Fe3Ni5(11-20) (space group No. 160), 4.9 Å film; PBEsol; theoretical Eg 0.00 eV
Ca4SnO5 (space group I4); HSE06; theoretical Eg 2.86 eV
AlCa2Ga3Ni4 (space group No. 21); HSE06; theoretical Eg 0.00 eV
Hf5MnRh4 (space group P4/mmm), (110) surface, 9.0 Å film; HSE06; theoretical Eg 0.00 eV